At the PET-OMat-S (machine-learned potential) level, tetragonal GaIn2As3 (I-4m2) ((001) in-plane biaxial strain of -2.4%) shows a strain energy of 7.893 meV atom⁻¹ and an average in-plane stress (tensile positive) of -1.950 GPa.
According to SCAN, rocksalt ScN ((001) in-plane biaxial strain of +0.8%) has a strain energy of 0.935 meV atom⁻¹ and an average in-plane stress (tensile positive) of 3.130 GPa.
At the LDA level, hexagonal PbTaSe2 (P-6m2) (uniaxial strain ∥ [11-20]: -3%) (remark: doubtful) shows a strain energy of 8.833 meV atom⁻¹.
At the LDA level, trigonal Cd2BaCSe (P3m1) ((0001) in-plane biaxial strain of -1%) shows a strain energy of 1.599 meV atom⁻¹ and an average in-plane stress (tensile positive) of -1.173 GPa.
According to PBE, ZnSe ((001) in-plane biaxial strain of +0.5%) has a strain energy of 0.177 meV atom⁻¹.
At the MACE-MPA-0 (machine-learned potential) level, triclinic Li4TeO5 (P-1) ((010) in-plane biaxial strain of -3%) shows a strain energy of 10.85 meV atom⁻¹ and an average in-plane stress (tensile positive) of -6.274 GPa.
At the PBEsol level, cubic TaGaSr2O6 (Fm-3m) ((110) in-plane biaxial strain of +1%) shows a strain energy of 2.354 meV atom⁻¹ and an average in-plane stress (tensile positive) of 3.273 GPa.
According to PET-OMat-S+D3(BJ) (machine-learned potential), orthorhombic TiZrHf2O8 (C222) ((001) in-plane biaxial strain of +1.5%) has a strain energy of 3.452 meV atom⁻¹ and an average in-plane stress (tensile positive) of 2.712 GPa.